DFT results

| Crystal | System | Functional | Result |
|---|---|---|---|
| gaseous PO2Br | name: bromodioxophosphorus | ωB97M-V//ωB97X-D3(BJ) | Br 4p weight in the hole orbital created by vertical ionization 60 %; O 2p weight in the hole orbital created by vertical ionization 40 %; root-mean-square (RMS) radius of the orbital from which the electron is removed in vertical ionization 1.9 Å |
| gaseous InBr2 | name: indium dibromide | ωB97M-V//ωB97X-D3(BJ) | Br 4p weight in the hole orbital created by vertical ionization 40 %; In 5s weight in the hole orbital created by vertical ionization 39 %; In 5p weight in the hole orbital created by vertical ionization 15 %; vacated-MO fraction outside the free atoms' occupied AO shells (vertical ionization) 5 %; root-mean-square (RMS) radius of the orbital from which the electron is removed in vertical ionization 2.2 Å |